First-principles data

1. BaSrH2N2 (#38): WC (remark: doubtful: it includes the strain energy of another functional's geometry) ΔE_mix vs. Cmcm SrHN and Cmcm BaHN 23.88 meV/atom